First-principles data

## rhombohedral MoSiC₂ (R3m)
DFT-r2SCAN results
average volume per atom: 11.6 Å3/atom

## tetragonal Ge₃Si (P4̄m2), at 2 GPa
PET-MAD-S 1.6+D3(BJ) (machine-learned potential) results
average volume per atom: 21.3 Å3/atom

## trigonal GaAl₂N₃ (P3m1), at 1.5 GPa
PET-OMAD-S (machine-learned potential) results
average volume per atom: 10.7 Å3/atom

## orthorhombic Cs₂PtCl₂Br₂ (Pmm2)
DFT-HSE06 results
average volume per atom: 41.1 Å3/atom